Computed values

tetragonal AgInSe2 (101)/monoclinic CuNbO3 (110) heterointerface by r2SCAN+rVV10 with HSE06 band edges → valence band offset Ev(film) − Ev(substrate) 0.85 eV, conduction band offset Ec(film) − Ec(substrate) -0.51 eV
Ga0.4375Al0.5625P/Ga0.9375Al0.0625P interface, strained to GaP (001) by HSE06 with spin–orbit coupling → conduction band offset Ec(second layer) − Ec(first layer) 0.303 eV, valence band offset Ev(first layer) − Ev(second layer) -0.289 eV, calculated energy gap of the first layer 2.211 eV, calculated energy gap of the second layer 2.225 eV
ZnO (10-10) covered by Os by r²SCAN → interfacial energy γ 3.24 J/m²
α-Zn2SiO4 (11-20)/rhombohedral ZnTiO3 (10-14) heterointerface by r2SCAN+rVV10 with HSE06 band edges → valence band offset Ev(film) − Ev(substrate) -0.26 eV, conduction band offset Ec(film) − Ec(substrate) -0.17 eV
triclinic Nb2Se9 (001) covered by tetragonal TiAl (001) by r2SCAN+rVV10 with HSE06 band edges (remark: this method failed a lab check: a barrier's change between two metals on one substrate) → Schottky barrier Φn 0.25 eV, Schottky barrier Φp 1.24 eV
largely disordered HfPt in contact with a-Al2O3, with 2 O/nm² at the interface by r2SCAN with HSE06 band edges (remark: a learned potential made the glass; doubtful) → Schottky barrier Φp 4.652 eV
monolayer MoTe2 supported on Mo (111) by r2SCAN+rVV10 → Wad (unrelaxed) 1.628 J/m², interfacial separation d_int 2.129 Å, contact work function 4.050 eV, change in vacuum level upon adsorption of the 2D material 0.187 eV
tetragonal Cu2ZnGeS4 (110)/rhombohedral RbDyO2 (10-14) heterointerface by r2SCAN+rVV10 with HSE06 band edges (remark: 4f levels left out) → valence band offset Ev(film) − Ev(substrate) 0.74 eV, conduction band offset Ec(film) − Ec(substrate) -2.63 eV